tetragonal Ga₅AgY (space group P4/mmm, tetragonal) was studied in r2SCAN, where its orbital-resolved DOS at E_F for Y 4d (eV⁻¹ per Y atom) equals 0.41, its orbital-resolved DOS at E_F for Ag 4d (eV⁻¹ per Ag atom) equals 0.10, its orbital-resolved DOS at E_F for Ga 4s (eV⁻¹ per Ga atom) equals 0.11 and its orbital-resolved DOS at E_F for Ga 4p (eV⁻¹ per Ga atom) equals 0.29. YPt6Sb (space group P4/mmm) was studied in r2SCAN, where its orbital-resolved DOS at E_F for Y 4d (eV⁻¹ per Y atom) equals 0.063, its orbital-resolved DOS at E_F for Pt 5d (eV⁻¹ per Pt atom) equals 0.40, its orbital-resolved DOS at E_F for Sb 5s (eV⁻¹ per Sb atom) equals 0.007 and its orbital-resolved DOS at E_F for Sb 5p (eV⁻¹ per Sb atom) equals 0.23. tetragonal Mo₆NbTa (space group P4/mmm, tetragonal) was studied in r2SCAN, where its orbital-resolved DOS at E_F for Ta 5d (eV⁻¹ per Ta atom) equals 0.26, its orbital-resolved DOS at E_F for Nb 4d (eV⁻¹ per Nb atom) equals 0.27 and its orbital-resolved DOS at E_F for Mo 4d (eV⁻¹ per Mo atom) equals 0.50. Within r2SCAN, Ba5In (space group C2/m) is found to have an orbital-resolved DOS at E_F for Ba 5d (eV⁻¹ per Ba atom) of 0.76, an orbital-resolved DOS at E_F for In 5s (eV⁻¹ per In atom) of 0.034 and an orbital-resolved DOS at E_F for In 5p (eV⁻¹ per In atom) of 0.57. Within r2SCAN, Ba2AgAl7 (space group P-4m2) is found to have an orbital-resolved DOS at E_F for Ba 5d (eV⁻¹ per Ba atom) of 0.42, an orbital-resolved DOS at E_F for Ag 4d (eV⁻¹ per Ag atom) of 0.077 and an orbital-resolved DOS at E_F for Al 3p (eV⁻¹ per Al atom) of 0.31. Within r2SCAN, La6CoGa3 (space group P21/c) is found to have an orbital-resolved DOS at E_F for La 5d (eV⁻¹ per La atom) of 0.88, an orbital-resolved DOS at E_F for La 4f (eV⁻¹ per La atom) of 0.14, an orbital-resolved DOS at E_F for Co 3d (eV⁻¹ per Co atom) of 0.61, an orbital-resolved DOS at E_F for Ga 4s (eV⁻¹ per Ga atom) of 0.024 and an orbital-resolved DOS at E_F for Ga 4p (eV⁻¹ per Ga atom) of 0.77. Y4SnPSe2 (space group P2/m) was studied in r2SCAN+rVV10, where its orbital-resolved DOS at E_F for Y 4d (eV⁻¹ per Y atom) equals 0.39, its orbital-resolved DOS at E_F for Sn 5s (eV⁻¹ per Sn atom) equals 0.002, its orbital-resolved DOS at E_F for Sn 5p (eV⁻¹ per Sn atom) equals 0.18, its orbital-resolved DOS at E_F for P 3p (eV⁻¹ per P atom) equals 0.054 and its orbital-resolved DOS at E_F for Se 4p (eV⁻¹ per Se atom) equals 0.058. Within r2SCAN, Sr2PdGa3 (space group Pmm2) is found to have an orbital-resolved DOS at E_F for Sr 4d (eV⁻¹ per Sr atom) of 0.47, an orbital-resolved DOS at E_F for Pd 4d (eV⁻¹ per Pd atom) of 0.23, an orbital-resolved DOS at E_F for Ga 4s (eV⁻¹ per Ga atom) of 0.036 and an orbital-resolved DOS at E_F for Ga 4p (eV⁻¹ per Ga atom) of 0.64. rhombohedral BiTi₆N (space group R-3m, rhombohedral) was studied in r2SCAN, where its orbital-resolved DOS at E_F for Ti 3d (eV⁻¹ per Ti atom) equals 0.85, its orbital-resolved DOS at E_F for Bi 6s (eV⁻¹ per Bi atom) equals 0.020, its orbital-resolved DOS at E_F for Bi 6p (eV⁻¹ per Bi atom) equals 0.063 and its orbital-resolved DOS at E_F for N 2p (eV⁻¹ per N atom) equals 0.034. orthorhombic RhNiMg₂P₂ (space group Ibam, orthorhombic) was studied in r2SCAN, where its orbital-resolved DOS at E_F for Ni 3d (eV⁻¹ per Ni atom) equals 0.75, its orbital-resolved DOS at E_F for Rh 4d (eV⁻¹ per Rh atom) equals 0.76 and its orbital-resolved DOS at E_F for P 3p (eV⁻¹ per P atom) equals 0.48. Within r2SCAN, tetragonal Al₃Zn₅La₂ (space group P-4m2, tetragonal) is found to have an orbital-resolved DOS at E_F for La 5d (eV⁻¹ per La atom) of 0.93, an orbital-resolved DOS at E_F for La 4f (eV⁻¹ per La atom) of 0.086, an orbital-resolved DOS at E_F for Zn 3d (eV⁻¹ per Zn atom) of 0.010 and an orbital-resolved DOS at E_F for Al 3p (eV⁻¹ per Al atom) of 0.23. Within r2SCAN, orthorhombic GaV₉GeSi (space group Pmm2, orthorhombic) is found to have an orbital-resolved DOS at E_F for V 3d (eV⁻¹ per V atom) of 1.32, an orbital-resolved DOS at E_F for Ga 4s (eV⁻¹ per Ga atom) of 0.017, an orbital-resolved DOS at E_F for Ga 4p (eV⁻¹ per Ga atom) of 0.29, an orbital-resolved DOS at E_F for Ge 4s (eV⁻¹ per Ge atom) of 0.017, an orbital-resolved DOS at E_F for Ge 4p (eV⁻¹ per Ge atom) of 0.19 and an orbital-resolved DOS at E_F for Si 3p (eV⁻¹ per Si atom) of 0.17. Within r2SCAN, tetragonal Cr₄Mo (space group I4/m, tetragonal) is found to have an orbital-resolved DOS at E_F for Mo 4d (eV⁻¹ per Mo atom) of 0.18 and an orbital-resolved DOS at E_F for Cr 3d (eV⁻¹ per Cr atom) of 0.17. Within r2SCAN, orthorhombic Cu₃RhY₄ (space group Pmm2, orthorhombic) is found to have an orbital-resolved DOS at E_F for Y 4d (eV⁻¹ per Y atom) of 0.83, an orbital-resolved DOS at E_F for Rh 4d (eV⁻¹ per Rh atom) of 0.20 and an orbital-resolved DOS at E_F for Cu 3d (eV⁻¹ per Cu atom) of 0.069. hexagonal Sn₃Y₁₀As₃ (space group P-62m, hexagonal) was studied in r2SCAN, where its orbital-resolved DOS at E_F for Y 4d (eV⁻¹ per Y atom) equals 0.81, its orbital-resolved DOS at E_F for Sn 5s (eV⁻¹ per Sn atom) equals 0.005, its orbital-resolved DOS at E_F for Sn 5p (eV⁻¹ per Sn atom) equals 0.082, its orbital-resolved DOS at E_F for As 4s (eV⁻¹ per As atom) equals 0.004 and its orbital-resolved DOS at E_F for As 4p (eV⁻¹ per As atom) equals 0.052. rhombohedral AuRu₂Y₄ (space group R-3m, rhombohedral) was studied in r2SCAN, where its orbital-resolved DOS at E_F for Y 4d (eV⁻¹ per Y atom) equals 0.53, its orbital-resolved DOS at E_F for Ru 4d (eV⁻¹ per Ru atom) equals 0.27 and its orbital-resolved DOS at E_F for Au 5d (eV⁻¹ per Au atom) equals 0.024.